## methylated amorphous SiO2 (a model of SiOCH), with 2.8 Si-CH3 and 1.4 OH per nm², reaction O-[C3H9Si]* + Ru(EtCp)(NC4H4) → O-Ru(NC4H4)* + [C3H9Si]EtCp (Ru(EtCp)(NC4H4) = (ethylcyclopentadienyl)(pyrrolyl)ruthenium) at a full inhibitor layer of (dimethylamino)trimethylsilane (bound by SiMe3(NMe2) + H* → SiC3H9* + C2H7N; 0.7 per nm²), 1.45 nm² cell, gas at 10 Pa
transition-state theory on optB88-vdW//r2SCAN+rVV10 results
remark: not checked against measurements; a higher saddle may lie on the way; from a constrained structure, not a true saddle; one patch of a glass that a learned potential made; the slab may have a lower form; with estimated vibrations
base-10 logarithm of the unimolecular rate constant from the adsorbed state in s⁻¹ at 250 °C: -30.7